Simulation summary

crystal  space group  system  functional  remark  result
La$_4$Co$_3$MnO$_{12}$ (1$\bar{1}$2)  P$\bar{1}$  terminated by 4 O over O  r²SCAN  -  electron work function 4.9 eV
PtSi3As2  P1  Te on As's site, site 1a at 0.44 0.69 0.31, in the growth that favours it most  r²SCAN with HSE06 band edges  further charges may be stable  formation energy with the Fermi level at midgap 0.80 eV
Si  -  Pt migration by the interstitial mechanism, diamond-cubic, charge 0  RPA+ on r²SCAN's orbitals  -  3D migration barrier 0.29 eV
RuSb  Pnma  Ru_Sb–Sb_Ru double antisite, charge: 0  r²SCAN  -  ΔE for site exchange of a nearby atom pair 2.63 eV